Computed values

Calculations on the reaction O-H* + Ru(tmm)(CO)3 → O-Ru(CO)3(tmm·H)* (Ru(tmm)(CO)3 = tricarbonyl(trimethylenemethane)ruthenium) at a full inhibitor layer of butyl(dimethylamino)dimethylsilane (bound by SiMe2(nBu)(NMe2) + H* → SiC6H15* + C2H7N; 0.7 per nm²) on methylated a-SiO$_{2}$ representing SiOCH, with surface densities of 2.8 nm⁻² for Si-CH$_{3}$ and 1.4 nm⁻² for OH (simulation cell cross-section 1.45 nm²) with HSE06-D3(BJ)//r²SCAN+rVV10 (remark: not checked against measurements; a higher saddle may lie on the way; an unconfirmed saddle; one patch of a glass that a learned potential made; the slab may have a lower form) yield a transition-state level, with the zero of energy at the separated reactants of 1.03 eV, an E$_{TS}$ − E$_{IS}$, with the adsorbed state as initial state (IS) of 1.70 eV and an E$_{TS}$(inhibited) − E$_{TS}$(uninhibited), each at its best site of 0.59 eV.
With ωB97M-V/SMD//B3LYP-D4, we obtain for the third transition state in the aqueous cleavage of the Si-N bond of Si(CH2SiH3)(OH)2-NHSiH3 (a cluster model of SiCN) by water (helped by H3PO4) (3 further explicit waters, etchant at 1 mol/L, associative path; at this point: Si-N breaks) a Wiberg bond index (WBI) for the Si-N bond to the departing group of 0.20, a net atomic charge of the silicon centre from intrinsic atomic orbitals of 1.77 e and an intrinsic atomic orbital (IAO) charge of the departing nitrogen of -0.97 e.
Calculations on gas-phase dissociative attachment (e + TiCl$_{3}$(OH) → OH + TiCl$_{3}$⁻) with B2GP-PLYP-D3(BJ)//ωB97X-D3(BJ) (remark: not checked against measurements) yield a thermochemical onset at 0 K of 2.51 eV.
Calculations on SiHBr3 adsorbed on Si-terminated NbSi2(10-12) with optB88-vdW//rev-vdW-DF2 (remark: the same calculation in rev-vdW-DF2 missed its lab check; some starts fell apart, so it may be short-lived) yield a surface binding energy of the adsorbate, E$_{b}$ (negative if bound) of -0.56 eV and a formation energy taking HBr(g), SiH$_{4}$(g) and H$_{2}$(g) as reference states of -2.92 eV.
With LAK on r²SCAN geometries, we obtain for a Ga atom (bonded to 5 O and 1 H; to 5 O without the defect; 2.03 Å from the defect) at interstitial H (charge -1; as H on metal; nearest metals Zn at 1.8 Å, Zn at 2.0 Å, Ga at 2.0 Å, Ga at 2.8 Å and Zn at 3.1 Å) in amorphous InGaZnO$_{4}$ quenched at 3 K/ps (remark: such values missed their lab check; a learned potential made the glass; usually not the lowest form at this charge) a ⁷¹Ga NMR quadrupolar coupling parameter C_Q of 13.3 MHz.
Calculations on the splitting of the silicon–hydrogen bond of Si(GeH$_{3}$)(OH)$_{2}$–H (a cluster mimicking SiGe) by the OH⁻ anion in water (1 M etchant, 3 more waters treated explicitly, associative channel) with PBE0-D3(BJ)/SMD//B3LYP-D4 (remark: this method missed its lab check) yield a Gibbs free energy of the reactant complex relative to the separated reactants at 25 °C of -13.2 kJ/mol, a ΔG$_{TS1}$ relative to the sum of the isolated reactants (Si–O bond making, T = 25 °C) of 40.4 kJ/mol, a free energy ΔG of the reaction intermediate referenced to infinitely separated reactants (adduct, 25 °C) of 8.5 kJ/mol, a free energy of the Si–H cleavage/H-transfer transition state TS2 at 25 °C relative to the reactants at infinite separation of 35.7 kJ/mol and a Gibbs free energy of the product complex relative to the separated reactants at 25 °C of -92.2 kJ/mol.
Calculations on the gas-phase reaction between AlH(CH$_{3}$)$_{2}$ and atomic Cl yielding Al(CH$_{3}$)$_{2}$ and HCl by abstraction with CCSD(T)//ωB97X-D3(BJ) yield a ΔH$_{rxn}$ at 298 K of -69.8 kJ/mol.
With CCSD(T)//ωB97X-D3(BJ), we obtain for the gas-phase ion-pair dissociation e⁻ + InOF → InF⁺ + O⁻ + e⁻ (remark: not checked against measurements) a thermochemical onset at 0 K of 10.71 eV.
With RPBE on rescaled r²SCAN geometries, we obtain for a freestanding 1.18-nm-thick (111)-oriented thin film of molybdenum (space group Im-3m) (number of atomic layers N = 13) (remark: this method missed its lab check on elements' work functions) a work function Φ of 3.74 eV.
Calculations on the gas-phase electron-impact dissociative ionization AlCl2(OH2) + e⁻ → Cl⁺ + AlCl(OH2) + 2e⁻ with CCSD(T)//ωB97X-D3(BJ) (remark: not checked against measurements) yield a thermochemical onset at 0 K of 16.40 eV.
With HSE06 ΔSCF on r²SCAN geometries, we obtain for the F$_\text{O}$–F$_\text{O}$ complex in hafnium zirconate (space group Pc) (polar orthorhombic phase, Hf and Zr in alternate (001) planes, charge -2, on the O site with 2 Zr at 2.04 to 2.16 Å and 1 Hf at 2.13 Å and the O site with 2 Zr at 2.03 to 2.16 Å and 1 Hf at 2.13 Å, atom: F with 1 Hf at 2.16 Å, 2 Zr at 2.20 to 2.37 Å, 4 O at 2.52 to 2.75 Å and 1 F at 2.53 Å, part of the defect) (remark: such values missed their lab check, which had only other elements) a F 1s binding energy minus that of fluorine substituting for oxygen in charge state +1 of -0.84 eV.
Calculations on La,Gd-codoped polar orthorhombic (Pca2_1) ZrO$_{2}$ with La on 3.12% and Gd on 3.12% of the cation sites and compensating vacancies on 1.56% of the O sites (cell and ions relaxed to zero stress, single Zr$_{30}$LaGdO$_{63}$ SQS cell) with r²SCAN+rVV10 yield an average transverse effective charge Z*$_{T}$ of La of 4.26 e, an average transverse effective charge Z*$_{T}$ of Zr of 5.35 e, an average transverse effective charge Z*$_{T}$ of Gd of 4.06 e and an average transverse effective charge Z*$_{T}$ of O of -2.68 e.
With r²SCAN+rVV10, we obtain for yttrium-doped Hf$_{0.5}$Zr$_{0.5}$O$_{2}$ in the polar Pca2_1 phase, Y on 6.25% of cation sites with compensating V_O on 1.56% of O sites (biaxially strained (+3%) (111) film, one Hf$_{15}$Zr$_{15}$Y$_{2}$O$_{63}$ special quasi-random supercell, monodomain state, direction 1 the long axis and direction 3 the polar axis, with P measured from fluorite) (remark: not checked against measurements) a C$_{11}$ of 238 GPa, a C$_{22}$ of 347 GPa, a C$_{33}$ of 355 GPa, a C$_{23}$ of 96 GPa, a C$_{13}$ of 55 GPa and a C$_{12}$ of 71 GPa.
With r²SCAN ΔSCF, we obtain for an In atom (neighbours O at 2.10, 2.14, 2.22, 2.25, 2.29 and 2.30 Å; nearest metal In at 3.25 Å) in In$_{2}$O$_{3}$ in the amorphous phase (quenched sample no. 3, free of defects) (remark: not checked against measurements; a learned potential made the glass) an In 3d core-level binding energy shift relative to the In average in the defect-free film of 0.24 eV.
Calculations on the H$_\text{i}$–O$_\text{i}$ complex in α-aluminum(III) oxide (space group R-3c) (charge 0, spin 1/2, about C1 symmetry, nucleus: O with 4 Al at 1.84 to 2.00 Å, 2.18 Å from the atom with the most spin) with r²SCAN on HSE06 geometries (remark: this charge is never the stable one; in a test radical the isotropic part was over 25% off the all-electron value) yield a ¹⁷O isotropic hyperfine coupling constant of -30.1 MHz and an A$_{dip}$(¹⁷O) (A∥ = A$_{iso}$ + 2A_dip) of -9.04 MHz.
With r²SCAN + a Boltzmann size-effect model, we obtain for delta-AuSn (space group P63/mmc) ((0001) top surface, current along [11-20], single crystal with fully diffuse surfaces) (remark: not checked against measurements; its bulk resistivity comes from a calculation that missed its lab check) a thin-film resistivity at 295 K and 5 nm thickness of 24.1 μΩ-cm, a thin-film resistivity at 295 K and 10 nm thickness of 17.4 μΩ-cm and a thin-film resistivity at 295 K and 20 nm thickness of 14.0 μΩ-cm.